Computed values

Formula; Symmetry; System; Theory; Remark; Result
HfZrMo2Si2; Pmc21; -1.6% biaxial strain in the (001) plane; MS2; -; near-Fermi-level density of states (DOS, window half-width ≈ 0.4 eV) 0.425 states/eV per atom
intermetallic TaCo3; R-3m; at 10 gigapascals; PBEsol; -; near-Fermi-level density of states (DOS, window half-width ≈ 0.4 eV) 1.023 states/eV per atom
Sn3Si4C5Ge2; Cm; -2.4% (001) biaxial strain; PW91; -; near-Fermi-level density of states (DOS, window half-width ≈ 0.4 eV) 0.162 states/eV per atom
tungsten molybdenum carbide WMo6C7; P-6m2; +1.6% (11-20) biaxial strain; PBEsol; -; "near-Fermi-level density of states (DOS, window half-width ≈ 0.4 eV) 0.215 states/eV per atom; strain energy 12.94 meV atom⁻¹; average in-plane stress (σxx + σyy)/2 (tensile > 0) 12.81 GPa"
Ru; Fm-3m; -; LDA; -; near-Fermi-level density of states (DOS, window half-width ≈ 0.4 eV) 1.113 states/eV per atom
intermetallic Cu2Cd5; P63/mmc; -; PBE; -; near-Fermi-level density of states (DOS, window half-width ≈ 0.4 eV) 0.257 states/eV per atom
tungsten molybdenum rhenium sulfide W2MoReS8; P3m1; under +4.5% shear between [1-100] and [0001]; r²SCAN+D3(BJ); -; "near-Fermi-level density of states (DOS, window half-width ≈ 0.4 eV) 0.278 states/eV per atom; strain energy 1.904 meV atom⁻¹; shearing stress (τ) 0.686 GPa"
copper indium tin antimonide Cu3In5Sn3Sb; Amm2; -; r²SCAN+D3(BJ); -; near-Fermi-level density of states (DOS, window half-width ≈ 0.4 eV) 0.373 states/eV per atom
intermetallic CoFePt2; P4/mmm; -; r²SCAN; not the ground state; "near-Fermi-level density of states (DOS, window half-width ≈ 0.4 eV) 0.624 states/eV per atom; highest spin magnetic moment among all atomic sites 3.323 μB"
Bi4SeS; P-3m1; -; PBE+D3; -; near-Fermi-level density of states (DOS, window half-width ≈ 0.4 eV) 0.414 states/eV per atom
potassium tantalum bismuth oxide K3TaBi2O9; P4/mmm; -; PBEsol; doubtful; near-Fermi-level density of states (DOS, window half-width ≈ 0.4 eV) 0.176 states/eV per atom
intermetallic HfZrVRe3; P63mc; -; LAK; -; near-Fermi-level density of states (DOS, window half-width ≈ 0.4 eV) 0.624 states/eV per atom
tantalum niobium oxide TaNbO4; Pmmm; ε_[010] = -2.4%, uniaxial; vdW-DF-C09; -; near-Fermi-level density of states (DOS, window half-width ≈ 0.4 eV) 0.457 states/eV per atom
titanium vanadium tungsten nitride TiVW2N2; C2221; -; revTPSS; -; near-Fermi-level density of states (DOS, window half-width ≈ 0.4 eV) 0.436 states/eV per atom
PbSiCSn; Cm; -; PBEsol; -; near-Fermi-level density of states (DOS, window half-width ≈ 0.4 eV) 0.336 states/eV per atom
intermetallic CrAu4; I4/m; NSP calculation; PBE; doubtful; near-Fermi-level density of states (DOS, window half-width ≈ 0.4 eV) 1.486 states/eV per atom
tungsten titanium molybdenum silicide W3Ti4MoSi8; Pm; +1.6% (010) biaxial strain; rev-vdW-DF2; -; near-Fermi-level density of states (DOS, window half-width ≈ 0.4 eV) 0.665 states/eV per atom
lithium manganese tantalum oxide Li2MnTa3O8; R3m; -; PBEsol; -; "near-Fermi-level density of states (DOS, window half-width ≈ 0.4 eV) 0.289 states/eV per atom; spin polarization near EF 5.49 %; highest spin magnetic moment among all atomic sites 4.123 μB"
Hf2MoMnAl2; Amm2; -; PBE; -; "near-Fermi-level density of states (DOS, window half-width ≈ 0.4 eV) 0.833 states/eV per atom; spin polarization near EF -3.24 %; highest spin magnetic moment among all atomic sites 2.481 μB"
Ge3Pb5C5Sn3; P3m1; -; LDA; -; near-Fermi-level density of states (DOS, window half-width ≈ 0.4 eV) 0.313 states/eV per atom
intermetallic Ta3NbNi8; P3m1; -; PBEsol; -; near-Fermi-level density of states (DOS, window half-width ≈ 0.4 eV) 1.262 states/eV per atom
zirconium niobium oxide ZrNbO4; Pmc21; -; PBE; doubtful; near-Fermi-level density of states (DOS, window half-width ≈ 0.4 eV) 0.434 states/eV per atom
perovskite CdVO3; Pnma; -; revTPSS; -; "near-Fermi-level density of states (DOS, window half-width ≈ 0.4 eV) 0.362 states/eV per atom; spin polarization near EF 88.44 %; highest spin magnetic moment among all atomic sites 0.987 μB"
cobalt manganese vanadium oxide CoMnV2O7; C2; ε_[010] = +1.5%, uniaxial; PBEsol; -; "near-Fermi-level density of states (DOS, window half-width ≈ 0.4 eV) 0.501 states/eV per atom; spin polarization near EF -48.34 %; highest spin magnetic moment among all atomic sites 3.654 μB; strain energy 0.473 meV atom⁻¹; uniaxial stress (tension positive) 0.949 GPa"
ruthenium cobalt palladium silicide RuCo2PdSi8; P4/mmm; -; SCAN; -; near-Fermi-level density of states (DOS, window half-width ≈ 0.4 eV) 0.303 states/eV per atom
CoCuTe4; P21/c; -; r²SCAN; -; near-Fermi-level density of states (DOS, window half-width ≈ 0.4 eV) 0.354 states/eV per atom
tantalum niobium vanadium nitride Ta3Nb3V2N8; P3m1; ε_[11-20] = -2%, uniaxial; PBE; -; near-Fermi-level density of states (DOS, window half-width ≈ 0.4 eV) 0.123 states/eV per atom
pyrite-type NiS2; -; -; r²SCAN; -; near-Fermi-level density of states (DOS, window half-width ≈ 0.4 eV) 0.739 states/eV per atom
Be5Fe2Al4; C2/m; -3.6% biaxial strain in the (001) plane; WC; -; near-Fermi-level density of states (DOS, window half-width ≈ 0.4 eV) 0.377 states/eV per atom
zirconium nickel silicide ZrNiSi2; Pmma; fixed ZrTiSi2 cell; PBEsol; -; near-Fermi-level density of states (DOS, window half-width ≈ 0.4 eV) 0.442 states/eV per atom
CrMo2N3; P-3m1; on the lattice of WMo2N3; r²SCAN; doubtful; near-Fermi-level density of states (DOS, window half-width ≈ 0.4 eV) 0.668 states/eV per atom
AlZr3C2 MAX phase; -; -; LDA (VWN); -; near-Fermi-level density of states (DOS, window half-width ≈ 0.4 eV) 0.314 states/eV per atom